| compound | symmetry | method | average distance from the S site to its 3 nearest neighbors [Å] |
|---|---|---|---|
| Ta3NbAs4S4 | Pm, monoclinic | r²SCAN | 2.563 |